DFT results

DFT (PBEsol) run on (100)-oriented Hg2 Mg1 Te5 Zn2 surface (Imm2), 6.7 Å thick finished: ionisation energy = 4.9 eV
DFT-LDA run on Ga2TeS (P-3m1), sheet, 2 layers finished: ionisation energy = 5.5 eV